First-principles data

- La₄CuMn₃O₁₂ (P1̄): r2SCAN+U g(E_F) 0.070 per eV per atom
- FeRu (P4/mmm): r2SCAN meta-GGA plasma energy ħω_p 4.04 eV, root-mean-square Fermi velocity 3.34 ×10⁵ m/s, ρ_0 × λ 11.5 ×10⁻¹⁶ Ω m², lowest plasma frequency ω_p 2.16 eV, plasma frequency along the direction where it is highest 4.71 eV, resistivity–mean free path product along the best axis 8.62 ×10⁻¹⁶ Ω m²
- Rb₃K₃PuBr₈ (R3̄m): r2SCAN+rVV10 shifted to the HSE06 gap ordinary index n_o at 589 nm (E ⊥ c) 1.84, refractive index n in the crystallographic c direction at λ = 589 nm 1.85
- Ti5O2 (C2/c): r2SCAN meta-GGA PDOS(E_F) of titanium 3d orbitals per eV per atom of Ti 0.50, PDOS(E_F) of oxygen 2p orbitals per eV per atom of O 0.024